First-principles data

When a (10-14)-oriented surface of Au3Ga7Ho in R-3c is calculated with r2SCAN+rVV10, the surface formation energy is 1.24 J/m^2.
When the (010) surface of Mg3WO6 in P21/c is calculated with r²SCAN, the surface formation energy is 1.30 J/m^2.
We ran r²SCAN on the (40-1) surface of SrSnBr4 in C2/m and found that its surface formation energy is 0.10 J/m^2.
We ran r²SCAN on a (102)-oriented surface of Al2MnNi in P4/mmm and found that its surface formation energy is 1.66 J/m^2.